According to r2SCAN, GeMnTi in P-62m, no. 189 has a ħω_p of 2.18 eV, a root-mean-square Fermi velocity of 2.80 ×10⁵ m/s, a product of electrical resistivity ρ and carrier mean free path λ of 32.0 ×10⁻¹⁶ Ω m², a lowest plasma frequency ω_p of 1.54 eV, a maximum Drude plasma frequency of 3.10 eV and a ρλ along the most favorable axis of 17.6 ×10⁻¹⁶ Ω m².
According to r2SCAN, Al2LaSi2 in P-3m1, no. 164 has a G of 43.2 GPa, an E of 109 GPa, a negative ratio of transverse to axial strain of 0.26, a crystallographic density D_x of 3.80 g/cm^3, a bulk modulus of 76.9 GPa and a universal anisotropy of 0.60.